Calculated properties

HfNiSi (R-3m) was studied in r²SCAN+rVV10 (remark: doubtful: the gap is so narrow that the bands may be inverted), where its CBM effective mass equals 3.13 m₀.
Na2GaAlO4 (I-4) was studied in HSE06 hybrid DFT, where its CBM effective mass equals 0.40 m₀.
Cd2ZnWO6 (P21/c) was studied in HLE16, where its CBM effective mass equals 1.12 m₀.
Within r2SCAN meta-GGA, Cs2ThI4Br2 (I4/mmm) (remark: doubtful) is found to have a CBM effective mass of 1.45 m₀.